DFT results

elpasolite-type Cs$_2$NaAlF$_6$(110) surface, 12.1-Å-thick slab | HSE | calculated band gap: 7.06 eV
Al6 As7 Ga1 (I$\bar{4}$m2, #119), neutral aluminum antisite on the arsenic site ($\mathrm{Al_{As}}$) (site 1 of 4), periodic cell with 28 atoms | PBE0 (remark: doubtful: a hybrid seldom loses a moment, so this one has probably kept a false state from its start) | calculated largest gap near E$_F$: 0.724 eV | calculated energy gap between occupied and unoccupied states: 0.000 eV | net spin magnetisation per cell: 0.000 Bohr magnetons | maximum local spin moment: 0.000 Bohr magnetons
C4 Nb2 Ta1 W1(11$\bar{2}$0) surface (R3m, #160), 6.3-Å-thick slab | HSEsol | calculated band gap: 0.00 eV
NbRu2Al (Fm-3m), Sn substituting for Al, 1 in 8 | r²SCAN | a-axis lattice constant: 6.176 Å | mean dopant–neighbour distance over the 8 closest atoms: 2.718 Å | relative change in volume per atom: 1.069 %
Pt1 Te2 (P$\bar{3}$m1, #164), tellurium-site tin ($\mathrm{Sn_{Te}}$), doped with 2.78% tin | r²SCAN | electronic density of states near the Fermi level (within about 0.4 eV): 0.338 states/eV per atom
Co7 Ge8 Ir1 (R3, #146) | SevenNet-0 (machine-learned potential) | transverse sound velocity v$_t$ of the polycrystalline aggregate: 1.825 km s⁻¹ | Debye temperature Θ$_D$ from the average sound velocity: 261.8 K
Ge9 Sn5 (Cm, #8), neutral tin monovacancy ($\mathrm{V_{Sn}}$) (site 2 of 5), 42-site supercell, μ_Ge at the Ge-rich limit | GGA-PBEsol | ΔE$_f$: 2.16 eV
Bi8 O3 S9 (P1, #1) | r²SCAN | hole eff. mass (directional harmonic avg.): 0.846 m₀
In2 Pd2 Sc1 (P$\bar{3}$m1, #164) | r²SCAN | a-axis lattice constant: 4.587 Å | cell parameter along the c axis: 5.486 Å | calculated density: 8.097 g/cc | avg. NN distance r$_{NN}$: 2.734 Å | shortest interatomic distance: 2.724 Å
Al9 Ba1 Fe2 (P6/mmm, #191), neutral carbon at an interstitial site ($\mathrm{C_{i}}$), periodic cell with 24 atoms | HSE | electronic density of states near the Fermi level (within about 0.4 eV): 0.248 states/eV per atom
Fe2 Li1 N3 Sr2 (C2/c, #15) | PBEsol+DMFT | largest lasting magnetic moment of any d shell in the paramagnetic regime: 2.160 Bohr magnetons | largest instantaneous d-shell magnetic moment: 2.529 Bohr magnetons
Al2 Co2 Cu1(110) surface (I4/mmm, #139), 8.0-Å-thick slab | vdW-DF2 | workfunction: 4.48 eV
Al1 Cr1 Mn2 (P4/mmm, #123) | r²SCAN+rVV10 (remark: doubtful) | electronic density of states near the Fermi level (within about 0.4 eV): 0.669 states/eV per atom | spin polarisation of the electronic states near the Fermi level: -31.81 % | maximum local spin moment: 3.671 Bohr magnetons
Al2 Cu4 Ni1(010) surface (Cm, #8), 7.1-Å-thick slab | HSE (remark: doubtful: it includes the strain energy of another functional's geometry) | γ$_{surf}$: 1.59 J/m^2
TiGeO4 (P21/c), (001) surface, 4.9 Å film | r²SCAN | ionization potential (IP): 7.37 eV
In2 P1 Sb1 (Pm, #6), neutral indium monovacancy ($\mathrm{V_{In}}$) (site 5 of 6), periodic cell with 24 atoms | HSE | calculated energy gap between occupied and unoccupied states: 0.000 eV
Al1 Ir2 Zn1 (P4/mmm, #123) | GGA-PBEsol | single-crystal elastic constant C33: 378.5 GPa | single-crystal elastic constant C44: 138.0 GPa | ν$_{VRH}$: 0.289 | longitudinal sound speed in the polycrystalline material: 5.240 km s⁻¹ | transverse sound velocity v$_t$ of the polycrystalline aggregate: 2.857 km s⁻¹ | Debye temperature Θ$_D$ from the average sound velocity: 399.5 K
Ge1 S1 Se1 Sn1(100) surface (Pmmn, #59), 8.0-Å-thick slab | HISS | ionization potential (IP): 5.15 eV
Cd2 Mg1 S4 Zn1(11$\bar{2}$0) surface (R3m, #160), 8.0-Å-thick slab | HSE | calculated E$_g$ (direct): 3.164 eV
Ni10 Sn3 (P6$_3$/m, #176) | r²SCAN | formation energy from the elements: -0.07 eV per atom
Au1 Cu2 In4 Pd1 Sn8 (C2/m, #12) | MS-B86bl | electronic density of states near the Fermi level (within about 0.4 eV): 0.448 states/eV per atom
InGaAl3P5 (R3m) | PET-OMat-S (machine-learned potential) | single-crystal elastic constant C44: 38.79 GPa | ν$_{VRH}$: 0.258 | theoretical Vickers hardness (H$_v$, empirical model): 6.582 GPa | longitudinal sound speed in the polycrystalline material: 6.478 km s⁻¹ | transverse sound velocity v$_t$ of the polycrystalline aggregate: 3.699 km s⁻¹ | Debye temperature Θ$_D$ from the average sound velocity: 437.4 K
Co4 Cu1 Ru2 (P3m1, #156) | PET-OMat-S (machine-learned potential) | shear modulus (VRH average): 97.49 GPa | Young's modulus (Voigt–Reuss–Hill average): 251.2 GPa | single-crystal elastic constant C11: 358.8 GPa | single-crystal elastic constant C12: 146.2 GPa | single-crystal elastic constant C13: 109.2 GPa | single-crystal elastic constant C33: 337.0 GPa
Na2HOBr (P21/m), neutral Li interstitial, 30-atom cell, from the pure elements | GGA-PBEsol | ΔE$_f$: 1.10 eV
Co7 Ir1 Ni2(100) surface (C2/m, #12), 18.7-Å-thick slab | r²SCAN (remark: doubtful: it includes the strain energy of another functional's geometry) | γ$_{surf}$: 2.58 J/m^2
pyrite-type SiN$_2$, silicon-site rhodium ($\mathrm{Rh_{Si}}$), substitution level 1/16 | r²SCAN | net spin magnetisation per cell: 1 Bohr magnetons | maximum local spin moment: 0.448 Bohr magnetons
Ga3 O14 Sb1 Si2 Sr3 (P321, #150), gallium-site cadmium ($\mathrm{Cd_{Ga}}$), substitution level 1/6 | r²SCAN+rVV10 | net spin magnetisation per cell: 1 Bohr magnetons | maximum local spin moment: 0.222 Bohr magnetons
Cu1 Hf1 Pd1 Si2(100) surface (I$\bar{4}$m2, #119), 5.6-Å-thick slab | DFT-LDA | workfunction: 4.66 eV
Ag1 Cu1 K4 Sb2 (C2/m, #12) | mBJ | hole eff. mass (directional harmonic avg.): 2.065 m₀
Ca6Ge2O (P21/c), S substituting for O, 1 in 4 | HSE | ΔE$_{sub}$: 2.08 eV
Ta5 Ti2(100) surface (I4/mmm, #139), 4.9-Å-thick slab | HSE | workfunction: 3.57 eV
Ni7 Ru1 (P$\bar{6}$m2, #187) | MACE-MPA-0 (machine-learned potential) | K$_0$: 211 GPa